Within PBEsol, a substitutional indium impurity at the germanium site in argutite (germanium(IV) oxide) (charge state -1) is found to have an on-site force constant of In (softest direction) of 16.2 eV/Å², an on-site force constant of In (intermediate direction) of 23.1 eV/Å² and an on-site force constant of In (stiffest direction) of 34.0 eV/Å².

Within r2SCAN-D4//ωB97X-D3(BJ), the gas-phase dissociative ionization e⁻ + GaH2(NHtBu) → GaH2 + NHtBu⁺ (rearranged) + 2 e⁻ (remark: not checked against measurements) is found to have a thermochemical threshold energy at 0 K of 8.56 eV.

A vacancy of Sr in tetragonal SrTiO3 in I4/mcm (charge -1, spin 1/2, about C1 symmetry, nucleus: O with 2 Ti at 1.86 to 1.98 Å and 3 Sr at 2.68 to 2.83 Å, 2.79 Å from the atom with the most spin, mean of 2 alike) was studied in HSE06 (remark: this charge is never the stable one; some of the distortion may be the host's own), where its isotropic ¹⁷O hyperfine coupling a equals -3.50 MHz, its axial ¹⁷O hyperfine coupling b (A∥ = a + 2b) equals -3.88 MHz, its quadrupole coupling eQVzz/h of ¹⁷O equals -0.99 MHz, its field-gradient asymmetry η equals 0.83, its net spin on the atom (in its Voronoi cell) equals 0.021 electrons and its net s spin on the atom (in its PAW sphere) equals 0.001 electrons.

Ga in place of one Si atom in the top plane of the Si-terminated CoSi2(111) surface was studied in BEEF-vdW on rescaled rev-vdW-DF2 geometries (remark: the same calculation in rev-vdW-DF2 missed its lab check on pure metals; the thin clean slab is slightly more stable with its upper planes slid), where its substitution energy (Ga taken from gaseous GaH3 minus 3/2 H2, Si returned to solid Si) equals -1.18 eV and its segregation energy (from the like site 6.1 Å deep, negative if this site is favored) equals -0.50 eV.

Within DD-RSH-CAM, a substitutional bismuth impurity at the arsenic site in aluminium arsenide is found to have a highest stable charge of 1 e and a lowest stable charge of 0.00 e.

Within RPBE on rescaled PBEsol geometries, a free-standing wire, 0.45 nm across and running along [100], of cobalt monoaluminide in Pm-3m (4 atoms/cell, cell formula Al₂Co₂) is found to have a density of states at the Fermi level of 0.661 states/(eV atom).

Within PBEsol, the band of the N-H stretch of NH bonded to two Si (2 modes per cell) on amorphous Si₃N₄ with 4.3 NH₂/nm² and 4.3 NH/nm² (lateral cell size 1.2 nm²) (remark: not checked against measurements; one small patch, and a learned potential made the glass) is found to have an infrared intensity (per cell, field normal to the surface) of 5.6 km/mol.

Within a collision-limit estimate on CCSD(T)//PBE0-D3(BJ), the gas-phase reaction Sn(allyl)Cl3 → SnCl3 + allyl (remark: not checked against measurements; the program warned about an electronic state) is found to have a log10 of an upper bound on the high-pressure rate constant in s⁻¹ (200 °C) of -6.5, a log10 of an upper bound on the high-pressure rate constant in s⁻¹ (300 °C) of -2.1 and a log10 of an upper bound on the high-pressure rate constant in s⁻¹ (400 °C) of 1.0.

An As atom (bonded to 1 H at 1.51 Å and 3 Ga at 2.44 to 2.52 Å; 1.3 Å into the GaAs from the interface) in a stack of (110) GaAs capped with HfO₂ was studied in HSE06 ΔSCF (remark: atoms' shifts narrowly missed their lab check; one small model of the interface), where its core-level As 3d binding-energy shift (relative to the mean line inside the GaAs) equals 0.64 eV.

Within rev-vdW-DF2//r2SCAN+rVV10, the etch step (*Ge)2(*GeH)Si(OH) + H2O(g) + H2O(g) → (*Ge)2Si(OH)2 + *GeH2 + H2O(g) (H2O breaking the Si-Ge dimer bond, with a second H2O as the proton's relay) on (2×1)-reconstructed Si₀.₅Ge₀.₅(100) surface with each dimer atom terminated by one hydrogen atom (site: Si, initial bonds: O 1.66 Å, Ge 2.39 Å, Ge 2.39 Å, Ge 2.46 Å, bond broken: 2.46 Å, cell area: 1.22 nm²) (remark: r2SCAN+rVV10 missed its lab check on barriers; one random arrangement of the alloy) is found to have an activation barrier (from the adsorbed state) of 0.94 eV, a transition-state energy (relative to the separated reactants) of 0.09 eV and a reverse barrier (from the adsorbed products) of 1.12 eV.

Within rev-vdW-DF2//r2SCAN+rVV10, the reaction O-H* + MoO2Cl2 → O-MoO2Cl* + HCl at a full inhibitor layer of HCOOH (bound by HCOOH + OH* → CHO2* + H2O; 4.5 per nm²), less one molecule per cell, on amorphous Al2O3 with 7.2 OH per nm² (1.11 nm² cell) (remark: not checked against measurements; an unconfirmed saddle; one patch of a glass that a learned potential made; the slab has a lower form) is found to have a transition-state energy (relative to the separated reactants) of 0.46 eV and an activation barrier (from the adsorbed state) of 1.19 eV.

SiI₂N(C(CH₃)(NCH(CH₃)₂))(CH(CH₃)₂)* → iPr-amd* + SiI₂* on the Ni/Si-terminated NiSi(111) surface (iPr-amd: N,N'-diisopropylacetamidinate) was studied in harmonic transition-state theory on RPBE//rev-vdW-DF2 (remark: close to its periodic image, so may depend on the cell's size; further bonds break past the saddle), where its log10 of the forward rate constant in s⁻¹ (200 °C) equals 2.7, its log10 of the forward rate constant in s⁻¹ (300 °C) equals 4.5 and its log10 of the forward rate constant in s⁻¹ (400 °C) equals 5.8.

Within harmonic transition-state theory on rev-vdW-DF2, the reaction Rh(acac)3* → Rh(CH3C(O)CC(CH3)O)(acac)2* + H* on Al/Rh-terminated RhAl(110) (acac: acetylacetonate) (remark: this method missed its lab check on barriers; the surface itself rearranges; close to its periodic image, so may depend on the cell's size) is found to have a log10 of the backward rate constant in s⁻¹ (300 °C, per site at unit coverages) of -13.7.

Within r2SCAN ΔSCF on r2SCAN+rVV10 geometries, a Cl atom (bonded to 3 Ru of the surface) of reacted ClF3 (split into Cl (on Ru) and 3 × F (on Ru)) on bare Ru(0001) (coverage 0.99 per nm²) (remark: not checked against measurements; other products may be lower) is found to have a core-level Cl 2p3/2 binding-energy shift (relative to Cl bonded to 3 F in gaseous ClF3, after adding the adsorbate-free surface's work function) of -8.88 eV, an initial-state part of the Cl 2p3/2 shift (relative to Cl bonded to 3 F in gaseous ClF3, after adding the adsorbate-free surface's work function) of -4.83 eV and a final-state (screening) part of the Cl 2p3/2 shift (relative to Cl bonded to 3 F in gaseous ClF3, after adding the adsorbate-free surface's work function) of -4.05 eV.

Within r2SCAN, an O atom (bonded to 2 In, 1 Ga and 1 Zn; 3.39 Å from the defect) at an O vacancy (charge 0; the missing O was bonded to 1 Ga and 2 Zn; nearest metals Zn at 1.5 Å, Ga at 1.7 Å, Zn at 1.9 Å, Zn at 3.2 Å and Zn at 3.5 Å) in InGaZnO₄ quenched into the amorphous state at 3 K ps⁻¹ (remark: not checked against measurements; a learned potential made the glass; with the core hole its sign may differ) is found to have an initial-state O 1s binding-energy shift (relative to its element's mean in the defect-free film) of 0.20 eV and an initial-state O 1s binding-energy shift (relative to the same atom without the defect) of 0.03 eV.

The reaction Al(C2H5)2* + F* + Zn(C2H5)2(g) → Al(C2H5)3* + ZnF(C2H5)(g) at a top Al atom (originally bonded to 5 F) on AlF₃ in amorphous form (lateral cell area of 1.39 nm²) was studied in r2SCAN+rVV10 (remark: not checked against measurements; a state may be metastable; one site of one small amorphous model), where its reaction energy of the ligand's uptake equals 1.88 eV.

Within DD-r2SCAN, the complex formed by a carbon interstitial and an oxygen interstitial in elemental silicon (total magnetic moment 1 μB for q = +1 and 0 μB for q = 0) is found to have a mass-weighted displacement ΔQ between the charge states (+1/0) of 0.77 amu^½ Å and a largest displacement of an atom between the charge states (+1/0) of 0.06 Å.

Reacted SiF4 (split into F3Si (on O and Zr) and F (on Zr)) on bare m-ZrO₂(-111) surface (surface coverage 0.75 nm⁻²) was studied in r2SCAN on r2SCAN+rVV10 geometries (remark: other products may be lower), where its shift of the vacuum level by the adsorbate (relative to the adsorbate-free surface) equals 0.25 eV.

Within r2SCAN+rVV10, pseudomorphic Fe/Au(100) (1-monolayer film) is found to have a work function of 4.27 eV, a shortest distance from the first layer to substrate Au of 2.68 Å, a Bader charge per atom of the first layer of 0.44 e, a magnitude of the top layer's Hirshfeld spin moment per atom of 3.24 μB and a top layer's d-band centre relative to the Fermi level of -1.49 eV.

Within CCSD(T)//ωB97X-D3(BJ), the gas-phase dissociation Ta(O)Me → TaO + CH3 (remark: not checked against measurements) is found to have a bond dissociation energy at 0 K of 2.48 eV.

Within r2SCAN, a substitutional lanthanum impurity at the gallium site in α-gallium sesquioxide in R-3c is found to have a Bader charge of the La atom (defect charge 0) of 2.10 e.

Within HSE06, Hf₀.₅Zr₀.₅O₂:Mg (Pca2₁, 6.25% cation-site substitution, 3.12% of O sites vacant for charge balance) (0 GPa, Hf₁₅Zr₁₅Mg₂O₆₂ quasirandom supercell, single configuration) (remark: not checked against measurements) is found to have a Hill bulk modulus of 205 GPa and a Hill shear modulus of 99 GPa.

Within r2SCAN, orthorhombic Pca2₁ HfO₂ ((001) film, ε_biax = -2%, homogeneous ferroelectric switching, layer-swapping path (polar to spacer, spacer to polar)) (remark: not checked against measurements) is found to have a switching barrier of 90.0 meV per formula unit and a spontaneous polarization (half the charge switched along c) of 58.7 μC/cm².

Within HSE06 on r2SCAN geometries, an ordered alloy formed by replacing 1 out of every 8 Al atoms with Ca in aluminium nitride in P6₃mc (wurtzite structure, neutral Al7CaN8 cell of symmetry Cm, in tension along [0001], other stresses relaxed) (remark: not checked against measurements; the cell distorts with no load, and only one orientation of that was followed; earlier instabilities weren't tested) is found to have an ideal tensile strength (estimated at r2SCAN's peak strain) of 29.8 GPa.